Computed values

1. monoclinic ordered Hg0.2Zn0.8S0.8Se0.2 (Cm, monoclinic), neutral V_S (site 1 of 4), 30-atom cell, from the pure elements: r2SCAN+D4 E_f 4.13 eV
2. 1T-niobium diselenide (P-3m1, trigonal), Sb_Nb, 1 in 9: HSE06+D3(BJ) density of states within about 0.4 eV of the Fermi energy 0.300 states/eV per atom
3. orthorhombic Y3Si (Pnma, orthorhombic): DFT (r2SCAN) lattice parameter a 7.722 angstrom, b 9.196 angstrom, lattice parameter c 6.318 angstrom
4. trigonal ordered Sn0.0625Si0.4375Ge0.5 (P3m1, trigonal): GFN1-xTB (tight binding) Voigt–Reuss–Hill shear modulus 35.22 GPa, E_VRH 91.34 GPa, elastic constant C11 128.0 GPa, elastic constant C12 53.69 GPa, elastic constant C13 41.10 GPa
5. tetragonal ZrCu4S4 (I-42m, tetragonal): MACE-MPA-0 (machine-learned potential) E_f -0.62 eV/atom
6. trigonal PtNi5PdGe4 (P3m1, trigonal), neutral Pt_Ge (7-fold site), 33-atom cell, from the pure elements: PET-OMat-S (machine-learned potential) E_f 1.34 eV
7. MgNi2In (P63/mmc), (10-10) surface, 3.7 Å film: r2SCAN+rVV10 WF 4.57 eV
8. orthorhombic PbCuK2N6O12 (Fmmm, orthorhombic), neutral V_O, 44-atom cell: DFT-PBEsol average nearest-neighbor outward relaxation at the defect site -0.040 angstrom, maximum host-atom displacement Δr_max 0.274 angstrom
9. monoclinic Ca2Nb2O7 (calcium pyroniobate) (C2/m, monoclinic), (110) surface plane, 16.4 Å film: vdW-DF3-opt1 CBM depth below vacuum 3.00 eV
10. rhombohedral Y2CS (R-3m, rhombohedral), P_C, 1 in 7: DFT-PBEsol density of states within about 0.4 eV of the Fermi energy 0.115 states/eV per atom
11. K4Cu2AsSb (Amm2), neutral K vacancy (site 2 of 2), 32-atom cell: DFT (r2SCAN) (remark: doubtful) total spin magnetic moment of the cell 0.457 μ_B, largest local spin magnetic moment μ_spin 0.031 μ_B
12. cubic SnTa3 (Pm-3n, cubic), Au_Sn, 1 in 8: optB88-vdW density of states within about 0.4 eV of the Fermi energy 1.011 states/eV per atom
13. tetragonal MgCaP (I4/mmm, tetragonal), Zn_Mg, 1 in 10: DFT (LDA) substitutional energy 0.25 eV
14. tetragonal Al4NiPt3 (P4/mmm, tetragonal), Ag_Pt (14-fold site), 1 in 12: DFT (r2SCAN) substitutional energy 1.57 eV
15. orthorhombic barium orthosilicate, vanadium-for-Si substitution, 1 in 4: r2SCAN+rVV10 total spin magnetic moment of the cell 1 μ_B, largest local spin magnetic moment μ_spin 0.716 μ_B
16. orthorhombic Mn2MoB4 (Immm, orthorhombic): DFT (r2SCAN) density of states within about 0.4 eV of the Fermi energy 0.334 states/eV per atom, spin polarisation in the vicinity of the Fermi level -16.51 %, largest local spin magnetic moment μ_spin 2.283 μ_B
17. orthorhombic La2OSe2 (Cmc2_1, orthorhombic), (110) surface plane, 8.0 Å film: HISS (remark: doubtful: it includes the strain energy of another functional's geometry) E_surf 0.83 J/m2
18. tetragonal CuPt8 (I4/mmm, tetragonal), neutral V_Pt (next to 2 Cu and 10 Pt), 27-atom cell, Pt-rich: hybrid DFT (HSE06) (remark: doubtful: it includes the strain energy of another functional's geometry) E_f 1.22 eV
19. tetragonal Cu4Pd5V (P4/mmm, tetragonal): DFT-PBEsol density of states within about 0.2 eV of the Fermi energy 0.584 states/eV per atom, spin polarisation in the vicinity of the Fermi level 22.42 %, elastic constant C11 188.6 GPa, elastic constant C12 190.6 GPa, elastic constant C13 180.0 GPa, elastic constant C33 213.8 GPa
20. hexagonal Zr2Hf (P6/mmm, hexagonal), neutral V_Zr, 36-atom cell: N12 density of states within about 0.4 eV of the Fermi energy 1.105 states/eV per atom
21. monoclinic V3SiGe5 (C2, monoclinic): DFT-PBEsol volume per atom 14.0 Å3/atom
22. RbCaCl3 (P4/mbm), (100) surface, 7.4 Å film: hybrid DFT (HSE06) average distance from each atom to its closest neighbor 2.774 angstrom, vertical distance between the film's topmost and bottommost nuclei 6.556 angstrom, separation of the closest pair of atoms 2.588 angstrom
23. orthorhombic ordered In0.5Ga0.5S0.5Se0.5 (Pmn2_1, orthorhombic), (100) surface plane, 9.7 Å film: DFT (LDA) ionization energy 5.82 eV
24. tetragonal Ti5Se4 (I4/m, tetragonal), La_Ti (7-fold site), 6.67% La: r2SCAN+SOC density of states within about 0.4 eV of the Fermi energy 0.757 states/eV per atom